Simulation summary

Within r²SCAN+rVV10, La2SnTe (R-3m) is found to have an occupation n_5p per Sn atom of 3.0, a barycentre of the filled part of the Sn 5p band referenced to the Fermi energy of -0.88 eV, an occupation n_5s per Te atom of 1.6, a barycentre of the filled part of the Te 5s band referenced to the Fermi energy of -11.45 eV, an occupation n_5p per Te atom of 4.5 and a barycentre of the filled part of the Te 5p band referenced to the Fermi energy of -3.19 eV.